Computed values

Compound; Space group; Case; Method; Remark; Result; experimental value
NiCo2RuSi8; R3m; under biaxial strain of +1% in the (10-10) plane; DFT-PBE; -; "D(E) averaged from about 0.4 eV below to about 0.4 eV above E_F 0.328 states/eV per atom; elastic strain energy 1.884 meV/atom; average in-plane stress (tensile positive) 2.306 GPa"; -
lacunar spinel GaMo4S8; F-43m; -; DFT-PBEsol; doubtful; "D(E) averaged from about 0.4 eV below to about 0.4 eV above E_F 0.369 states/eV per atom; spin polarisation of the electronic states near the Fermi level -14.40 %"; -
VTaSi4; P2; under biaxial strain of +1% in the (001) plane; DFT (LDA); -; "D(E) averaged from about 0.4 eV below to about 0.4 eV above E_F 0.391 states/eV per atom; elastic strain energy 3.915 meV/atom; average in-plane stress (tensile positive) 4.617 GPa"; -
ReW3Se8; P-6m2; uniaxial strain ε = -1.6% along [11-20]; DFT (LDA); -; D(E) averaged from about 0.4 eV below to about 0.4 eV above E_F 0.243 states/eV per atom; -
Nb7MoN8; P2/m; -; DFT (LDA); -; D(E) averaged from about 0.4 eV below to about 0.4 eV above E_F 0.485 states/eV per atom; -
Bi2PCl; P3m1; -; DFT (LDA); -; D(E) averaged from about 0.4 eV below to about 0.4 eV above E_F 0.389 states/eV per atom; -
PdPtCoFe9; Pm; under uniaxial strain of +1.6% in the [001] direction, other dimensions fixed; DFT-PBEsol; -; "D(E) averaged from about 0.4 eV below to about 0.4 eV above E_F 0.834 states/eV per atom; spin polarisation of the electronic states near the Fermi level -45.57 %; highest spin moment of any atom 2.767 μB; elastic strain energy 2.800 meV/atom; stress along the uniaxial loading direction (positive for tension) 4.857 GPa"; -
VN; P63mc; at the lattice parameters of MoN; DFT-r2SCAN; -; D(E) averaged from about 0.4 eV below to about 0.4 eV above E_F 0.526 states/eV per atom; -
Co6HfGe3Si3; P-6m2; pressurized to 6 GPa; DFT-PBEsol; -; D(E) averaged from about 0.4 eV below to about 0.4 eV above E_F 0.627 states/eV per atom; -
Hf8C5; R-3m; +2% biaxial strain in the (0001) plane, other dimensions held; revTPSS; -; D(E) averaged from about 0.4 eV below to about 0.4 eV above E_F 0.405 states/eV per atom; -
TaNbN2; P-6; +1.5% biaxial strain in the (0001) plane; DFT-PBEsol; doubtful; D(E) averaged from about 0.4 eV below to about 0.4 eV above E_F 0.132 states/eV per atom; -
Mn; I4/mmm; -; DFT (LDA); doubtful; "D(E) averaged from about 0.4 eV below to about 0.4 eV above E_F 1.407 states/eV per atom; highest spin moment of any atom 0.000 μB"; Mn (α-Mn, I-43m): ordered moment = 1.78 μB (for Mn, second of four inequivalent moments)
VNb2HfO8; Cmmm; -; DFT-r2SCAN; doubtful: the average over energy may be far from the value at the Fermi level itself, and can even change the other way; D(E) averaged from about 0.4 eV below to about 0.4 eV above E_F 0.196 states/eV per atom; -
VNb2TaO8; Cmm2; -; DFT-r2SCAN; -; "D(E) averaged from about 0.4 eV below to about 0.4 eV above E_F 0.302 states/eV per atom; spin polarisation of the electronic states near the Fermi level 69.10 %; highest spin moment of any atom 2.307 μB"; -
ZnAg2SiH8; P3m1; -; AM05; -; D(E) averaged from about 0.4 eV below to about 0.4 eV above E_F 0.132 states/eV per atom; -
Mo2NbTaC2; P3m1; P3m1 ordered phase, 30% dissimilar pairs; AM05; -; D(E) averaged from about 0.4 eV below to about 0.4 eV above E_F 0.377 states/eV per atom; -